{"compound": "TiCu2Al", "space_group": "Fm-3m", "system": "under biaxial strain of +0.8% in the (001) plane", "method": "hybrid DFT (HSE06)", "lowest optical phonon at the zone centre (negative if imaginary) [cm⁻¹]": 145.1}
{"compound": "In2GaAl3P6", "space_group": "C222", "method": "PET-MAD-S 1.6 (machine-learned potential)", "lowest optical phonon at the zone centre (negative if imaginary) [cm⁻¹]": 75.21, "mean lattice thermal conductivity at 300 K [W/(m K)]": 24.98, "mean lattice thermal conductivity at 300 K with a single isotope of each element [W/(m K)]": 25.16}
{"compound": "SrPbV2O8", "space_group": "P-3", "method": "PET-OMat-S (machine-learned potential)", "lowest optical phonon at the zone centre (negative if imaginary) [cm⁻¹]": -55.40}
{"compound": "GaAl2BN4", "space_group": "P3m1", "method": "DFT (r2SCAN)", "lowest optical phonon at the zone centre (negative if imaginary) [cm⁻¹]": 132.6}
{"compound": "Rb2AuH5", "space_group": "I4mm", "method": "PET-MAD-S 1.6+D3(BJ) (machine-learned potential)", "lowest optical phonon at the zone centre (negative if imaginary) [cm⁻¹]": 74.49}
{"compound": "AgCuHgGeSe4", "space_group": "I-4", "system": "under biaxial strain of +1% in the (100) plane", "method": "PET-MAD-S 1.6+D3(BJ) (machine-learned potential)", "lowest optical phonon at the zone centre (negative if imaginary) [cm⁻¹]": 18.97}
{"compound": "AlNbO4", "space_group": "Pnc2", "method": "SevenNet-l3i5 (machine-learned potential)", "lowest optical phonon at the zone centre (negative if imaginary) [cm⁻¹]": 120.3}
{"compound": "MnPtCu2", "space_group": "I4/mmm", "method": "hybrid DFT (HSE06)", "lowest optical phonon at the zone centre (negative if imaginary) [cm⁻¹]": 134.2}